* YLuO3 (space group P3m1), +0.8% uniaxial strain along [0001]: DFT (PBEsol) lattice parameter along the a axis 3.576 Å, lattice parameter c 5.762 Å, mass density 8.115 g/cm^3, average distance from each atom to its closest neighbor 2.222 Å, shortest Y–neighbor distance in the first coordination shell 2.175 Å, longest Y–X distance (X = first-shell neighbor) 2.498 Å
* ordered Hf₁.₅Zr₀.₅N (space group Amm2), biaxially strained by -0.75% in the (100) plane: DFT (PBE) lattice parameter along the a axis 3.280 Å, lattice parameter b 7.496 Å, lattice parameter c 7.564 Å, mass density 11.69 g/cm^3, average distance from each atom to its closest neighbor 2.221 Å, shortest N–neighbor distance in the first coordination shell 2.213 Å
* elpasolite cesium lithium yttrium chloride (space group Fm-3m): DFT (r2SCAN) lattice parameter along the a axis 10.49 Å, mass density 3.302 g/cm^3, average distance from each atom to its closest neighbor 2.834 Å, shortest Y–neighbor distance in the first coordination shell 2.634 Å, longest Y–X distance (X = first-shell neighbor) 2.634 Å; vs experimental value: a = 10.479 Å (elpasolite (cubic K2NaAlF6 type), powder X-ray diffraction), density 3.31 g/cm³
* WMoP2I2 (space group Pmc21): r2SCAN+D3(BJ) lattice parameter along the a axis 3.434 Å, lattice parameter b 12.69 Å, lattice parameter c 6.182 Å, mass density 7.341 g/cm^3, average distance from each atom to its closest neighbor 2.523 Å, shortest P–neighbor distance in the first coordination shell 2.418 Å
* ordered In₀.₅Ga₀.₅As (space group P3m1): DFT (PBEsol) lattice parameter along the a axis 4.139 Å, lattice parameter c 20.56 Å, mass density 5.461 g/cm^3, average distance from each atom to its closest neighbor 2.512 Å, minimum pair distance r_min around Ga sites 2.457 Å
* CsSnClI₂ (space group P4/mmm), P = 4 GPa: DFT (PBE) lattice parameter along the a axis 6.008 Å, lattice parameter c 5.304 Å, mass density 4.691 g/cm^3, average distance from each atom to its closest neighbor 3.064 Å, shortest I–neighbor distance in the first coordination shell 3.004 Å, longest I–X distance (X = first-shell neighbor) 3.004 Å
* Na₄MnN₂S (space group P4/mmm): DFT (r2SCAN) lattice parameter along the a axis 3.710 Å, lattice parameter c 8.758 Å, mass density 2.850 g/cm^3, average distance from each atom to its closest neighbor 2.266 Å, shortest Na–neighbor distance in the first coordination shell 2.384 Å
* Ho₂Ni₂In (space group P4/mbm): DFT (PBE) lattice parameter along the a axis 7.357 Å, lattice parameter c 3.641 Å